Calculated properties

When sodium palladium fluoride (Na6PdF8) in Fm-3m, No. 225 is calculated with r²SCAN, the E_form is -2.65 eV atom⁻¹.